First-principles data

amorphous InGaZnO4 (cooled at 3 K/ps), O atom (bonded to 3 Ga; 2.78 Å from the defect) at interstitial H (charge -1; as a hydroxyl; nearest metals Ga at 2.4 Å, Ga at 2.5 Å, Zn at 2.5 Å, Ga at 2.6 Å and In at 2.7 Å); r2SCAN (remark: not checked against measurements; a learned potential made the glass; metals trap two of the electrons, and in HSE06 such forms are almost never as stable as charge +1; includes a lasting rearrangement of the glass; without the cell's charged background, about 0.2 eV higher per unit of positive charge; with the core hole its sign may differ); O 1s binding energy shift in the initial-state approximation, relative to the O mean in the pristine film 0.60 eV; initial-state ΔBE(O 1s) vs. the same atom without the defect -0.12 eV